Computed values

When HfCdSi2O7 (C2) is calculated with QSGW, the calculated band gap is 7.17 eV.
We ran r²SCAN on Si2C3 (C2/m) (uniaxial strain ∥ [100]: -1%) and found that its unit-cell parameter a is 15.53 angstrom, its b-axis lattice constant is 3.017 angstrom, its c is 4.389 angstrom, its crystal density is 3.098 g/cm³, its mean nearest-neighbour distance is 1.725 angstrom and its shortest C–X distance (X in the first shell) is 1.605 angstrom.
When BaNi4O7 (P63/m) is calculated with r²SCAN, the crystal density is 5.546 g/cm³, the mean nearest-neighbour distance is 1.951 angstrom, the unit-cell parameter a is 4.924 angstrom, the c is 13.81 angstrom and the mean radius of the first coordination shell around the nickel site is 1.883 angstrom.
We ran GGA-PBEsol on RuMoNb2 (P4/mmm) and found that its bulk modulus B is 246 GPa.
We ran r²SCAN on ZrNbAg6 (Amm2) and found that its crystal density is 9.534 g/cm³, its mean nearest-neighbour distance is 2.807 angstrom, its unit-cell parameter a is 5.650 angstrom, its b-axis lattice constant is 6.868 angstrom, its c is 22.39 angstrom and its avg. NN distance at the Ag site (12 neighbors) is 2.974 angstrom.
We ran AM05 on SbFeO3 (R3c) (remark: not the ground state) and found that its average DOS within approximately ±0.2 eV of the Fermi level is 0.409 states/eV per atom, its DOS spin polarization near E_F is -47.33 % and its largest single-site spin moment (m_max) is 3.632 μB.
When Cd2GeSe4 (I-42m) is calculated with MS1, the electron band mass is 0.19 m_e.
When YLaO3 (P3m1) is calculated with DFT-LDA, the atomic volume is 14.2 Å³ per atom.